First-principles data

formula; system; method; remark; result
a W vacancy near the interface of amorphous HfO2 on monolayer WSe2; 3.2 Å into the monolayer WSe2 from interface 1, at a site bonded to 6 Se; HISS; "one site in one model; the carrier is trapped on other atoms nearby; the defect moves or rebonds away from this site; the same calculation in HSE06 missed its lab check"; "Fermi level at the +2/+1 charge-state crossover, relative to the monolayer WSe2 VBM 0.23 eV; Fermi level at the +1/-1 charge-state crossover, relative to the monolayer WSe2 VBM 0.67 eV"
V_N+F near the h-BN/1L-WSe2 interface; 1.9 Å into the h-BN from interface 1; HISS; "one site in one model; includes a wider rearrangement of the stack; its depth differs with its charge; the same calculation in HSE06 missed its lab check"; Fermi level at the +2/0 charge-state crossover, relative to the monolayer WSe2 VBM 0.15 eV